{"compound": "chalcopyrite silver aluminium diselenide", "method": "DFT-PBEsol", "c44 [GPa]": 22.01, "ν (Hill average)": 0.369, "longitudinal sound velocity vl (polycrystalline) [km s⁻¹]": 4.133, "transverse acoustic velocity vT in polycrystalline form [km s⁻¹]": 1.882, "θD from the mean sound velocity [K]": 218.7}
{"compound": "ZnCr4V5", "space_group": "#123", "method": "MACE-MPA-0 (machine-learned potential)", "c44 [GPa]": 59.93, "ν (Hill average)": 0.334}
{"compound": "FeCo5Ni2", "space_group": "I4/mmm", "method": "EAM (force field)", "c44 [GPa]": 107.2, "ν (Hill average)": 0.339, "longitudinal sound velocity vl (polycrystalline) [km s⁻¹]": 5.382, "transverse acoustic velocity vT in polycrystalline form [km s⁻¹]": 2.658, "θD from the mean sound velocity [K]": 397.8}
{"compound": "NbTi3Zr3N7", "space_group": "#160", "method": "MACE-MPA-0 (machine-learned potential)", "c44 [GPa]": 161.6, "ν (Hill average)": 0.287}
{"compound": "Au2InAlTe4", "space_group": "I-42m", "method": "DFT-PBEsol", "c44 [GPa]": 23.43, "max. Γ phonon freq. (computed cell) [cm⁻¹]": 303.4, "ν (Hill average)": 0.360, "longitudinal sound velocity vl (polycrystalline) [km s⁻¹]": 3.274, "transverse acoustic velocity vT in polycrystalline form [km s⁻¹]": 1.530, "θD from the mean sound velocity [K]": 163.2}
{"compound": "Cu2NiPd3", "space_group": "#123", "method": "PET-OMat-S (machine-learned potential)", "c44 [GPa]": 99.37, "ν (Hill average)": 0.393}
{"compound": "rhombohedral copper scandium oxide", "method": "DFT-PBEsol", "c44 [GPa]": 19.71, "ν (Hill average)": 0.357, "longitudinal sound velocity vl (polycrystalline) [km s⁻¹]": 6.747, "transverse acoustic velocity vT in polycrystalline form [km s⁻¹]": 3.184, "θD from the mean sound velocity [K]": 459.3}
{"compound": "Al2SiSe", "space_group": "I-42d", "method": "MACE-MPA-0 (machine-learned potential)", "c44 [GPa]": 31.52, "max. Γ phonon freq. (computed cell) [cm⁻¹]": 412.0, "ν (Hill average)": 0.344, "longitudinal sound velocity vl (polycrystalline) [km s⁻¹]": 6.097, "transverse acoustic velocity vT in polycrystalline form [km s⁻¹]": 2.970, "θD from the mean sound velocity [K]": 347.0}
{"compound": "scheelite-type zirconium orthogermanate", "method": "DFT-r2SCAN", "c44 [GPa]": 80.07, "ν (Hill average)": 0.312, "longitudinal sound velocity vl (polycrystalline) [km s⁻¹]": 7.723, "transverse acoustic velocity vT in polycrystalline form [km s⁻¹]": 4.037, "θD from the mean sound velocity [K]": 614.4}
{"compound": "Ir5Rh4Co", "space_group": "P4/mmm", "method": "DFT-r2SCAN", "remark": "doubtful", "c44 [GPa]": 227.8, "ν (Hill average)": 0.250, "longitudinal sound velocity vl (polycrystalline) [km s⁻¹]": 5.719, "transverse acoustic velocity vT in polycrystalline form [km s⁻¹]": 3.302, "θD from the mean sound velocity [K]": 456.2}
{"compound": "Sc3CuAl2", "space_group": "P4/mmm", "method": "SevenNet-0 (machine-learned potential)", "c44 [GPa]": 29.70, "ν (Hill average)": 0.388, "longitudinal sound velocity vl (polycrystalline) [km s⁻¹]": 4.622, "transverse acoustic velocity vT in polycrystalline form [km s⁻¹]": 1.981, "θD from the mean sound velocity [K]": 251.0}
{"compound": "Rh2ScSi", "space_group": "#139", "method": "PET-OMAD-S (machine-learned potential)", "c44 [GPa]": 81.24, "ν (Hill average)": 0.338, "longitudinal sound velocity vl (polycrystalline) [km s⁻¹]": 5.902, "transverse acoustic velocity vT in polycrystalline form [km s⁻¹]": 2.921, "θD from the mean sound velocity [K]": 404.4}
{"compound": "Ga2Pd7Sc", "space_group": "#139", "method": "PET-OMAD-S (machine-learned potential)", "c44 [GPa]": 46.88, "ν (Hill average)": 0.363, "longitudinal sound velocity vl (polycrystalline) [km s⁻¹]": 4.612, "transverse acoustic velocity vT in polycrystalline form [km s⁻¹]": 2.140, "θD from the mean sound velocity [K]": 286.0}
{"compound": "Zn3Se2S", "space_group": "I-4m2", "method": "Stillinger-Weber (force field)", "c44 [GPa]": 39.63, "ν (Hill average)": 0.315, "longitudinal sound velocity vl (polycrystalline) [km s⁻¹]": 4.944, "transverse acoustic velocity vT in polycrystalline form [km s⁻¹]": 2.572, "θD from the mean sound velocity [K]": 306.3}
{"compound": "MoTiN", "space_group": "#129", "method": "MACE-MPA-0 (machine-learned potential)", "c44 [GPa]": 74.79, "ν (Hill average)": 0.328, "longitudinal sound velocity vl (polycrystalline) [km s⁻¹]": 6.779, "transverse acoustic velocity vT in polycrystalline form [km s⁻¹]": 3.426, "θD from the mean sound velocity [K]": 504.5}
{"compound": "Ga4In2PSb5", "space_group": "#156", "method": "MACE-MPA-0 (machine-learned potential)", "c44 [GPa]": 20.84, "ν (Hill average)": 0.292, "Vickers hardness HV from an empirical formula [GPa]": 3.507}
{"compound": "ordered In0.8Al0.2P0.2As0.8", "space_group": "#119", "method": "PET-MAD-S 1.6 (machine-learned potential)", "c44 [GPa]": 38.90, "ν (Hill average)": 0.295, "Vickers hardness HV from an empirical formula [GPa]": 4.334, "longitudinal sound velocity vl (polycrystalline) [km s⁻¹]": 4.405, "transverse acoustic velocity vT in polycrystalline form [km s⁻¹]": 2.376, "θD from the mean sound velocity [K]": 264.3}
{"compound": "IrTaSr", "space_group": "#129", "method": "PET-MAD-S 1.6 (machine-learned potential)", "c44 [GPa]": 27.90, "ν (Hill average)": 0.264, "longitudinal sound velocity vl (polycrystalline) [km s⁻¹]": 3.142, "transverse acoustic velocity vT in polycrystalline form [km s⁻¹]": 1.778, "θD from the mean sound velocity [K]": 199.6}
{"compound": "In3Pd2Ca3Ge", "space_group": "#189", "method": "SevenNet-0 (machine-learned potential)", "c44 [GPa]": 18.14, "ν (Hill average)": 0.380, "longitudinal sound velocity vl (polycrystalline) [km s⁻¹]": 3.586, "transverse acoustic velocity vT in polycrystalline form [km s⁻¹]": 1.576, "θD from the mean sound velocity [K]": 184.1}
{"compound": "chalcopyrite SnMgAs2", "method": "DFT-HSE06", "c44 [GPa]": 35.63, "ν (Hill average)": 0.295, "longitudinal sound velocity vl (polycrystalline) [km s⁻¹]": 4.472, "transverse acoustic velocity vT in polycrystalline form [km s⁻¹]": 2.412, "θD from the mean sound velocity [K]": 265.4}
{"compound": "Al2Mg6Sr", "space_group": "#123", "method": "MACE-MPA-0 (machine-learned potential)", "c44 [GPa]": 27.87, "ν (Hill average)": 0.286, "longitudinal sound velocity vl (polycrystalline) [km s⁻¹]": 5.330, "transverse acoustic velocity vT in polycrystalline form [km s⁻¹]": 2.918, "θD from the mean sound velocity [K]": 334.5}
{"compound": "Pt2Ta5Ti", "space_group": "#115", "method": "PET-OMat-S (machine-learned potential)", "c44 [GPa]": 61.49, "ν (Hill average)": 0.314, "longitudinal sound velocity vl (polycrystalline) [km s⁻¹]": 4.390, "transverse acoustic velocity vT in polycrystalline form [km s⁻¹]": 2.287, "θD from the mean sound velocity [K]": 295.1}
{"compound": "SrRuP", "space_group": "P4/nmm", "method": "SevenNet-0 (machine-learned potential)", "c44 [GPa]": 3.57, "ν (Hill average)": 0.319, "longitudinal sound velocity vl (polycrystalline) [km s⁻¹]": 3.326, "transverse acoustic velocity vT in polycrystalline form [km s⁻¹]": 1.713, "θD from the mean sound velocity [K]": 194.5}
{"compound": "Ni4Pd4Pt", "space_group": "#139", "method": "EAM (force field)", "c44 [GPa]": 83.15, "ν (Hill average)": 0.362, "longitudinal sound velocity vl (polycrystalline) [km s⁻¹]": 4.499, "transverse acoustic velocity vT in polycrystalline form [km s⁻¹]": 2.092, "θD from the mean sound velocity [K]": 297.3}
{"compound": "ScCaSe2", "space_group": "#123", "method": "MACE-MPA-0 (machine-learned potential)", "c44 [GPa]": 28.81, "ν (Hill average)": 0.235, "longitudinal sound velocity vl (polycrystalline) [km s⁻¹]": 5.031, "transverse acoustic velocity vT in polycrystalline form [km s⁻¹]": 2.961, "θD from the mean sound velocity [K]": 342.4}
{"compound": "SnInCu", "space_group": "#129", "method": "MACE-MPA-0 (machine-learned potential)", "c44 [GPa]": 13.04, "ν (Hill average)": 0.369, "longitudinal sound velocity vl (polycrystalline) [km s⁻¹]": 3.252, "transverse acoustic velocity vT in polycrystalline form [km s⁻¹]": 1.480, "θD from the mean sound velocity [K]": 175.8}
{"compound": "CdHg4Se2Te3", "space_group": "R3m", "method": "MACE-MPA-0 (machine-learned potential)", "c44 [GPa]": 11.44, "ν (Hill average)": 0.338, "longitudinal sound velocity vl (polycrystalline) [km s⁻¹]": 2.807, "transverse acoustic velocity vT in polycrystalline form [km s⁻¹]": 1.389, "θD from the mean sound velocity [K]": 142.5}
{"compound": "Zn2Au2LaMg", "space_group": "#164", "method": "MACE-MPA-0 (machine-learned potential)", "c44 [GPa]": 21.40, "ν (Hill average)": 0.334, "longitudinal sound velocity vl (polycrystalline) [km s⁻¹]": 3.363, "transverse acoustic velocity vT in polycrystalline form [km s⁻¹]": 1.680, "θD from the mean sound velocity [K]": 203.4}
{"compound": "ordered CdS0.5Te0.5", "space_group": "#122", "method": "SevenNet-l3i5 (machine-learned potential)", "c44 [GPa]": 19.58, "ν (Hill average)": 0.357, "longitudinal sound velocity vl (polycrystalline) [km s⁻¹]": 3.452, "transverse acoustic velocity vT in polycrystalline form [km s⁻¹]": 1.627, "θD from the mean sound velocity [K]": 173.8}
{"compound": "In5Ga2N7", "space_group": "I-4m2", "method": "PET-OMat-S (machine-learned potential)", "c44 [GPa]": 87.09, "ν (Hill average)": 0.289, "Vickers hardness HV from an empirical formula [GPa]": 9.600}
{"compound": "AuZr8", "space_group": "#139", "method": "PET-OMAD-S (machine-learned potential)", "remark": "doubtful: it relaxed to a cell whose proportions differ from the given one's by over 8%", "c44 [GPa]": 39.54, "ν (Hill average)": 0.393, "longitudinal sound velocity vl (polycrystalline) [km s⁻¹]": 3.912, "transverse acoustic velocity vT in polycrystalline form [km s⁻¹]": 1.640, "θD from the mean sound velocity [K]": 199.4}
{"compound": "Fe4Mn3", "space_group": "#160", "method": "MEAM (force field)", "remark": "not the ground state", "c44 [GPa]": 33.69, "ν (Hill average)": 0.377, "longitudinal sound velocity vl (polycrystalline) [km s⁻¹]": 5.265, "transverse acoustic velocity vT in polycrystalline form [km s⁻¹]": 2.339, "θD from the mean sound velocity [K]": 342.7}